First-principles data

According to MACE-MPA-0 (machine-learned potential), Sc2In2GaN5 (space group R3m) (+1% biaxial strain in the (0001) plane) has a strain energy of 2.878 meV per atom and a half-trace of the in-plane stress tensor (compression negative) of 3.842 GPa.

According to DFT-PBE, hexagonal Ga1 In1 N2 (space group P6_3mc) (pressure: 8 GPa) (remark: doubtful: the gap is so narrow that the bands may be inverted) has an effective mass of electrons of 0.07 mₑ.

According to DFT-PBEsol, AuSn3 (space group I4/mmm) has a volume per atom of 23.6 Å³ per atom.

According to rVV10, rhombohedral Sc2 Sn1 Te4 (space group R-3m) has a formation energy per atom of -0.88 eV atom⁻¹.

At the GW (G0W0 from PBE) level, trigonal Ga4 S3 Se1 (space group P3m1) (biaxially strained by -2.4% in the (0001) plane) shows a theoretical minimum direct band gap of 3.070 eV.

At the DFT-PBE level, cubic Be1 P1 S4 Y3 (space group P-43m) (biaxially strained by -3% in the (001) plane) shows a strain energy of 13.52 meV per atom and a half-trace of the in-plane stress tensor (compression negative) of -3.182 GPa.

Measurements on Al2O3 (α, R-3c) find a band gap of 8.7 eV (single crystal). According to PBE0@PBE, Al2O3 (space group R-3) has a theoretical band gap of 8.34 eV.

At the PET-OMAD-S (machine-learned potential) level, trigonal Pb2 S2 Se1 Sn1 (space group P3m1) shows a formation energy per atom of -0.51 eV atom⁻¹.

In the lab, GaP0.5As0.5 (alloy, F-43m) shows a smallest direct gap of 2.04 eV (polycrystal, 1e+17 carriers per cm³, 300 K, electroreflectance). At the HSE06@PBE level, orthorhombic As1 Ga2 P1 (space group Pmn2_1) (biaxially strained by +2% in the (001) plane) shows a theoretical minimum direct band gap of 1.598 eV.

According to DFT-PBEsol, orthorhombic Ge1 Si1 (space group Imm2) (+0.8% uniaxial strain parallel to [100]) has a strain energy of 0.568 meV per atom and a uniaxial normal stress (compression negative) of 1.139 GPa.

At the PET-OMat-S (machine-learned potential) level, rhombohedral Al5 P1 Sb4 (space group R3m) shows an incompressibility of 53 GPa.

According to DFT (LDA), trigonal F1 Sb1 Ta1 (space group P3m1) has an average DOS within approximately ±0.2 eV of the Fermi level of 0.368 states/eV per atom and a Fermi velocity averaged over the Fermi surface of 5.918 10⁵ m/s.

According to DFT-r2SCAN, anti-NiAs-type NbN (biaxially strained by -3% in the (11-20) plane) (remark: doubtful: it includes the strain energy of another functional's geometry) has a strain energy of 65.95 meV per atom.

According to DFT-r2SCAN, NbSi2CGe2 (space group P3m1) (on the lattice of ZrSi2CGe2) has an average DOS within approximately ±0.2 eV of the Fermi level of 0.373 states/eV per atom.

At the PET-OMat-S (machine-learned potential) level, monoclinic B4 Fe1 Ni3 (space group Pm) shows a Voigt–Reuss–Hill shear modulus of 121.1 GPa and a polycrystalline Young's modulus (Hill) of 315.0 GPa.

At the DFT-PBE level, an ultrathin sheet of Br4 Hg1 Zn1 (isotropic in-plane strain of +2.4%) shows a theoretical minimum direct band gap of 2.108 eV.

At the HSE06@PBE level, KAgO (space group I4/mmm) (+4.5% shear strain between [110] and [001]) shows a theoretical minimum direct band gap of 2.967 eV.

According to DFT-PBEsol, rhombohedral Al1 P2 Tl1 (space group R3m) has a density of 5.182 g/cm^3, an average nearest-neighbour interatomic distance of 2.420 angstrom, a cell length a of 4.050 angstrom, a cell length c of 19.85 angstrom and a ⟨d⟩ from the Al site to its 4 NNs of 2.414 angstrom.

At the PET-OMAD-S (machine-learned potential) level, orthorhombic Al6 As1 P5 (space group C222) shows a Voigt–Reuss–Hill shear modulus of 41.48 GPa and a polycrystalline Young's modulus (Hill) of 106.1 GPa.

According to PBE+D3(BJ), TiSSe (space group P3m1) has a volume per atom of 19.4 Å³ per atom.

According to DFT (LDA), GeSi3O8 (space group Cmmm) has a volume per atom of 8.1 Å³ per atom.

According to DFT-r2SCAN, trigonal Mo1 O9 W2 (space group P-3m1) (remark: doubtful) has a hole conductivity effective mass (directional harmonic mean) of 1.700 mₑ.

At the PBEsol+U level, orthorhombic As1 Ca1 Na1 O4 (space group Pnma) shows a theoretical band gap of 3.57 eV.

According to DFT-PBE, tetragonal Hf2 S10 Zr3 (space group I4/mmm) has a formation energy per atom of -1.25 eV atom⁻¹.

In the lab, unstrained GdRu2Ge2 (CeAl2Ga2 type, I4/mmm) shows a = 4.231, c = 9.895 Å. At the DFT-PBEsol level, GdRu2Ge2 (space group I4/mmm) (-1% biaxial strain in the (001) plane) shows a cell length a of 4.170 angstrom, a cell length c of 9.957 angstrom, a density of 9.681 g/cm^3, an average nearest-neighbour interatomic distance of 2.572 angstrom, a shortest center-to-vertex distance in the Gd coordination polyhedron of 3.213 angstrom and a longest Gd bond length in the first coordination shell of 3.702 angstrom.

At the optB88-vdW level, a sheet of Al2SeS (+2% biaxial strain in its plane) shows a theoretical minimum direct band gap of 2.722 eV.

At the DFT (LDA) level, monoclinic Ge3 N8 Zr3 (space group C2) (biaxially strained by +1% in the (100) plane) shows a hole conductivity effective mass (directional harmonic mean) of 1.007 mₑ.

When unstrained S1 Se1 Sn1 (hexagonal, P-3m1) is measured, a = 3.708 Å (single crystal, first of two samples). According to PBE+D3(BJ), trigonal S1 Se1 Sn1 (space group P-3m1) (biaxially strained by -0.8% in the (0001) plane) has a cell length a of 3.725 angstrom, a cell length c of 11.90 angstrom, a density of 5.333 g/cm^3, an average nearest-neighbour interatomic distance of 2.633 angstrom, a shortest center-to-vertex distance in the Se coordination polyhedron of 2.696 angstrom and a longest Se bond length in the first coordination shell of 2.696 angstrom.

At the DFT-PBEsol level, orthorhombic Ag3 Co1 (space group Pmm2) shows a cell length a of 2.730 angstrom, a unit-cell edge length b of 4.586 angstrom, a cell length c of 4.874 angstrom, a density of 10.41 g/cm^3 and an average nearest-neighbour interatomic distance of 2.730 angstrom.

According to DFT-PBEsol, trigonal Al1 Ga1 In1 N3 (space group P3m1) (+2.4% uniaxial strain parallel to [0001]) has a strain averaged over the two transverse directions of -0.489 %.

At the DFT-r2SCAN level, hexagonal In3 Pd8 Sn1 (space group P-6m2) (pressure: 12 GPa) shows a (V − V0)/V0 of -6.510 %.

According to DFT-PBEsol, rhombohedral Al2 As5 Ga5 P2 (space group R3m) has a volume per atom of 22.0 Å³ per atom.